DFT results

ordered La$_{4}$Ge$_{2.5}$Sn$_{0.5}$ (space group I$\bar{4}$, tetragonal), Ge$_\text{i}$ (q = 0), 28-atom cell; r²SCAN; maximum host-atom displacement: 0.542 Å
Ta$_{7}$Cr (space group R$\bar{3}$m, rhombohedral), B$_\text{i}$ (q = 0), 32-atom cell; r²SCAN; maximum host-atom displacement: 0.455 Å
NaBi$_{2}$TaO$_{6}$ (space group R3, rhombohedral), Va$_\text{O}$ (q = 0) (2-fold site), 40-atom cell; r²SCAN; maximum host-atom displacement: 0.331 Å
RbKSe5 (space group Cm), neutral Rb interstitial, 28-atom cell; r²SCAN; maximum host-atom displacement: 2.592 Å
Ca$_{3}$Au$_{4}$Zn$_{2}$In$_{2}$ (space group P$\bar{3}$m1, trigonal), Zn$_\text{i}$ (q = 0), 33-atom cell; r²SCAN; maximum host-atom displacement: 0.122 Å
RbLiTeCl$_{6}$ (space group P312, trigonal), Va$_\text{Cl}$ (q = 0), 27-atom cell; r²SCAN; maximum host-atom displacement: 0.433 Å
Ti$_{6}$CoSb$_{2}$ (space group P$\bar{6}$2m, hexagonal), Sb$_\text{Ti}$ (q = 0) (14-fold site), 27-atom cell; r²SCAN; maximum host-atom displacement: 0.386 Å
Hg$_{2}$Zn$_{2}$OF$_{6}$ (space group Fd$\bar{3}$m, cubic), Ar$_\text{i}$ (q = 0), 44-atom cell; r²SCAN; maximum host-atom displacement: 0.661 Å
Pd$_{6}$NiCu (space group P4/mmm, tetragonal), Ni$_\text{Pd}$ (q = 0) (next to 2 Cu, 2 Ni and 8 Pd), 32-atom cell; r²SCAN (remark: doubtful: the cells may be in different spin or electronic states, so their differences needn't come from the stated change); maximum host-atom displacement: 0.069 Å
Ti$_{2}$TaAl$_{9}$ (space group Fmmm, orthorhombic), H$_\text{i}$ (q = 0), 36-atom cell; r²SCAN; maximum host-atom displacement: 0.066 Å
Rb$_{2}$O (space group R$\bar{3}$m, rhombohedral), H$_\text{i}$ (q = 0), 24-atom cell; GGA-PBEsol; maximum host-atom displacement: 0.534 Å
Hf$_{4}$Al$_{3}$ (space group Cmmm, orthorhombic), C$_\text{i}$ (q = 0), 28-atom cell; r²SCAN; maximum host-atom displacement: 0.334 Å
Nb6Mo5Mn (space group Immm), neutral H interstitial, 24-atom cell; r²SCAN; maximum host-atom displacement: 0.123 Å
KNa$_{2}$SbCl$_{6}$ (space group R3, rhombohedral), Cl$_\text{i}$ (q = 0), 30-atom cell; GGA-PBEsol; maximum host-atom displacement: 1.484 Å
SrLaGa$_{2}$ (space group P$\bar{1}$, triclinic), Sr$_\text{i}$ (q = 0), 32-atom cell; r²SCAN; maximum host-atom displacement: 0.537 Å
GdAgCu$_{4}$ (space group F$\bar{4}$3m, cubic), H$_\text{i}$ (q = 0), 24-atom cell; GGA-PBEsol; maximum host-atom displacement: 0.173 Å